Simulation summary

Formula	Theory	Remark	Result
AlP/Ga0.375Al0.625P heterojunction (substrate: GaP(001))	HSE06 + SOC	-	conduction-band offset (Ga0.375Al0.625P minus AlP) 0.224 eV; valence-band offset (AlP minus Ga0.375Al0.625P) -0.223 eV; calculated band gap E_g of AlP 2.204 eV; calculated band gap E_g of Ga0.375Al0.625P 2.206 eV
Ag0.5K0.5TaO3/SrZrO3 heterojunction (substrate: PrScO3(001))	a dielectric-dependent hybrid + SOC	this method failed a lab check: barrier for electrons	conduction-band offset (SrZrO3 minus Ag0.5K0.5TaO3) 1.648 eV
Si/Si0.40625Ge0.59375 on Si(001)	HSE06 + SOC	-	conduction-band offset (Si0.40625Ge0.59375 minus Si) 0.210 eV; valence-band offset (Si minus Si0.40625Ge0.59375) -0.620 eV; calculated band gap E_g of Si 1.123 eV; calculated band gap E_g of Si0.40625Ge0.59375 0.713 eV
CdSe0.4375S0.5625/MgSe heterojunction (substrate: CdS0.375Se0.625(001))	HSE06 + SOC	-	conduction-band offset (MgSe minus CdSe0.4375S0.5625) 1.237 eV; valence-band offset (CdSe0.4375S0.5625 minus MgSe) 0.509 eV; calculated band gap E_g of CdSe0.4375S0.5625 1.699 eV; calculated band gap E_g of MgSe 3.445 eV
ZnTe/Hg0.125Cd0.875Se on GaSb(001)	HSE06 + SOC	-	conduction-band offset (Hg0.125Cd0.875Se minus ZnTe) -1.489 eV; valence-band offset (ZnTe minus Hg0.125Cd0.875Se) 0.669 eV; calculated band gap E_g of ZnTe 1.959 eV; calculated band gap E_g of Hg0.125Cd0.875Se 1.138 eV
In0.375Al0.625P/AlAs0.8125P0.1875 on GaAs(001)	HSE06 + SOC	-	conduction-band offset (AlAs0.8125P0.1875 minus In0.375Al0.625P) 0.000 eV; valence-band offset (In0.375Al0.625P minus AlAs0.8125P0.1875) -0.182 eV; calculated band gap E_g of In0.375Al0.625P 2.141 eV; calculated band gap E_g of AlAs0.8125P0.1875 1.959 eV
Al0.1875Ga0.8125N/GaN on ZnO(0001)	HSE06 + SOC	-	conduction-band offset (GaN minus Al0.1875Ga0.8125N) -0.212 eV; calculated band gap E_g of Al0.1875Ga0.8125N 3.342 eV; calculated band gap E_g of GaN 3.036 eV
Ge/Ge0.8125Si0.1875 heterojunction (substrate: Si0.25Ge0.75(001))	HSE06 + SOC	-	conduction-band offset (Ge0.8125Si0.1875 minus Ge) 0.035 eV; valence-band offset (Ge minus Ge0.8125Si0.1875) 0.194 eV; calculated band gap E_g of Ge 0.704 eV; calculated band gap E_g of Ge0.8125Si0.1875 0.932 eV
AlAs0.625P0.375/Al0.4375Ga0.5625As0.4375P0.5Sb0.0625 on GaP0.625Sb0.375(001)	HSE06 + SOC	-	conduction-band offset (Al0.4375Ga0.5625As0.4375P0.5Sb0.0625 minus AlAs0.625P0.375) 0.228 eV; valence-band offset (AlAs0.625P0.375 minus Al0.4375Ga0.5625As0.4375P0.5Sb0.0625) -0.380 eV; calculated band gap E_g of AlAs0.625P0.375 1.872 eV; calculated band gap E_g of Al0.4375Ga0.5625As0.4375P0.5Sb0.0625 1.719 eV
In0.25Al0.75As0.125P0.875/Ga0.5625In0.4375P heterojunction (substrate: GaAs(001))	HSE06 + SOC	-	conduction-band offset (Ga0.5625In0.4375P minus In0.25Al0.75As0.125P0.875) 0.230 eV; valence-band offset (In0.25Al0.75As0.125P0.875 minus Ga0.5625In0.4375P) -0.296 eV; calculated band gap E_g of In0.25Al0.75As0.125P0.875 2.021 eV; calculated band gap E_g of Ga0.5625In0.4375P 1.955 eV
MgTe/Mg0.875Hg0.125Te heterojunction (substrate: CdTe(001))	HSE06 + SOC	-	conduction-band offset (Mg0.875Hg0.125Te minus MgTe) -0.282 eV; valence-band offset (MgTe minus Mg0.875Hg0.125Te) -0.197 eV; calculated band gap E_g of MgTe 2.935 eV; calculated band gap E_g of Mg0.875Hg0.125Te 2.456 eV
In0.875Ga0.125As0.125P0.875/InAs on InP(110)	HSE06 + SOC	-	conduction-band offset (InAs minus In0.875Ga0.125As0.125P0.875) -0.309 eV; valence-band offset (In0.875Ga0.125As0.125P0.875 minus InAs) -0.539 eV; calculated band gap E_g of In0.875Ga0.125As0.125P0.875 1.223 eV; calculated band gap E_g of InAs 0.375 eV
Cd0.1875Zn0.8125S/ZnTe0.25Se0.75 heterojunction (substrate: GaAs(001))	HSE06 + SOC	-	conduction-band offset (ZnTe0.25Se0.75 minus Cd0.1875Zn0.8125S) 0.097 eV; valence-band offset (Cd0.1875Zn0.8125S minus ZnTe0.25Se0.75) -0.951 eV; calculated band gap E_g of Cd0.1875Zn0.8125S 2.786 eV; calculated band gap E_g of ZnTe0.25Se0.75 1.932 eV
ZnSe0.1875Te0.8125/Hg0.5Zn0.5Se on CdSe(001)	HSE06 + SOC	-	conduction-band offset (Hg0.5Zn0.5Se minus ZnSe0.1875Te0.8125) -1.386 eV; valence-band offset (ZnSe0.1875Te0.8125 minus Hg0.5Zn0.5Se) 0.289 eV; calculated band gap E_g of ZnSe0.1875Te0.8125 1.746 eV; calculated band gap E_g of Hg0.5Zn0.5Se 0.649 eV
Mg0.375Hg0.625Te/Cd0.6875Zn0.3125Te heterojunction (substrate: CdTe(001))	HSE06 + SOC	-	conduction-band offset (Cd0.6875Zn0.3125Te minus Mg0.375Hg0.625Te) 0.478 eV; valence-band offset (Mg0.375Hg0.625Te minus Cd0.6875Zn0.3125Te) 0.042 eV; calculated band gap E_g of Mg0.375Hg0.625Te 0.767 eV; calculated band gap E_g of Cd0.6875Zn0.3125Te 1.288 eV
Ge0.59375Si0.40625/Ge heterojunction (substrate: Ge(110))	HSE06 + SOC	-	conduction-band offset (Ge minus Ge0.59375Si0.40625) 0.080 eV; valence-band offset (Ge0.59375Si0.40625 minus Ge) -0.262 eV; calculated band gap E_g of Ge0.59375Si0.40625 0.899 eV; calculated band gap E_g of Ge 0.716 eV
Ge0.9375Si0.0625/Mg0.9375Cd0.0625S heterojunction (substrate: Ge(110))	HSE06 + SOC	this method failed a lab check: barrier for electrons	conduction-band offset (Mg0.9375Cd0.0625S minus Ge0.9375Si0.0625) 0.450 eV
Ga0.8125Al0.1875Sb/In0.625Ga0.375As0.625Sb0.375 heterojunction (substrate: GaSb(001))	HSE06 + SOC	-	conduction-band offset (In0.625Ga0.375As0.625Sb0.375 minus Ga0.8125Al0.1875Sb) -0.779 eV; valence-band offset (Ga0.8125Al0.1875Sb minus In0.625Ga0.375As0.625Sb0.375) 0.203 eV; calculated band gap E_g of Ga0.8125Al0.1875Sb 0.800 eV; calculated band gap E_g of In0.625Ga0.375As0.625Sb0.375 0.225 eV
Pb0.5Sr0.5SnO3/Ca0.5Sr0.5ZrO3 heterojunction (substrate: Ca0.5Sr0.5ZrO3(001))	a dielectric-dependent hybrid + SOC	this method failed a lab check: barrier for electrons	conduction-band offset (Ca0.5Sr0.5ZrO3 minus Pb0.5Sr0.5SnO3) 1.750 eV
Al0.4375In0.5625P/Ga0.875Al0.125As heterojunction (substrate: GaAs(001))	HSE06 + SOC	-	conduction-band offset (Ga0.875Al0.125As minus Al0.4375In0.5625P) -0.143 eV; valence-band offset (Al0.4375In0.5625P minus Ga0.875Al0.125As) -0.621 eV; calculated band gap E_g of Al0.4375In0.5625P 2.203 eV; calculated band gap E_g of Ga0.875Al0.125As 1.439 eV
β-Ga1.25Al0.75O3/β-In0.25Al0.75GaO3 heterojunction (substrate: β-Ga2O3(−201))	a dielectric-dependent hybrid + SOC	-	conduction-band offset (β-In0.25Al0.75GaO3 minus β-Ga1.25Al0.75O3) -0.045 eV; calculated band gap E_g of β-Ga1.25Al0.75O3 5.731 eV; calculated band gap E_g of β-In0.25Al0.75GaO3 5.527 eV
CaSnO3/Sr0.5Ba0.5TiO3 heterojunction (substrate: CaSnO3(001))	a dielectric-dependent hybrid + SOC	this method failed a lab check: barrier for electrons	conduction-band offset (Sr0.5Ba0.5TiO3 minus CaSnO3) -0.575 eV
GaSb0.8125As0.1875/Mg0.625Zn0.375Se heterojunction (substrate: InP(110))	HSE06 + SOC	this method failed a lab check: barrier for electrons	conduction-band offset (Mg0.625Zn0.375Se minus GaSb0.8125As0.1875) 0.003 eV
GaSb0.75As0.25/In0.875Al0.125As0.875P0.125 heterojunction (substrate: InAs0.625P0.375(001))	HSE06 + SOC	-	conduction-band offset (In0.875Al0.125As0.875P0.125 minus GaSb0.75As0.25) -0.449 eV; valence-band offset (GaSb0.75As0.25 minus In0.875Al0.125As0.875P0.125) 0.593 eV; calculated band gap E_g of GaSb0.75As0.25 0.539 eV; calculated band gap E_g of In0.875Al0.125As0.875P0.125 0.683 eV